Simulation summary

| Crystal | Space group | Case | Functional | Remark | Result |
|---|---|---|---|---|---|
| Cd5Hg3Se4Te4 | Pm, #6 | - | HSE06 | - | calculated widest gap near the Fermi level 0.558 eV; calculated gap between filled and empty levels 0.558 eV |
| Ba3FeSb2O6 | P-3m1, #164 | (10-10) slab, 5.0 Å thin film | HSE06 | not the ground state | largest spin moment on one atom 3.964 μB |
| PbFe2HfO6 | Amm2 | - | PBEsol+DMFT | not the ground state | largest lasting moment of a d shell in the paramagnet 4.685 μB; largest instantaneous moment of a d shell 4.715 μB |
| K2HSBr | P2_1/m, #11 | - | PBEsol+D3(BJ) | - | mean electron effective mass 0.39 m_e |
| ScPd6Sb | P4/mmm, #123 | V(Sc)^{0}, cell size N_atoms = 32 | r²SCAN | - | mean outward shift of the defect site's first shell of neighbours -0.007 Å; largest shift of a host atom 0.041 Å |
| Mo8Rh4Al3Ni | I4/mmm, #139 | - | PET-OMat-S (machine-learned potential) | - | transverse speed of sound in a polycrystal 3.111 km/s; elastic Debye temperature 422.7 K |
| LiBeN | P2_1/c, #14 | - | r2SCAN+D3(BJ)-ATM | - | formation energy -1.03 eV/atom |
| ZrTa2 | P63/mmc | (10-10) surface, 9.6 Å film | HISS | - | calculated band gap 0.00 eV |